## γ-InSe (R3m) with Cd on 3.12% of the In sites (5.3×10²⁰ cm⁻³), bulk layered crystal, periodic array of neutral dopants, site beside 3 Se and 1 In (in its layer's lower half, along z), at the undoped r2SCAN+rVV10 lattice, a competing form, moved to the site beside 3 Se and 1 In (in its layer's upper half, along z), site symmetry 3m
r2SCAN+rVV10 results
remark: not checked against measurements
energy with respect to the energetically favoured geometry of site symmetry 3m: 0.00 eV
avg. NN bond length at the Cd atom: 2.687 Å
shortest distance from Cd to an atom in its first coordination shell: 2.665 Å
longest Cd nearest-neighbor bond length: 2.752 Å
off-site displacement of the cadmium atom: 0.08 Å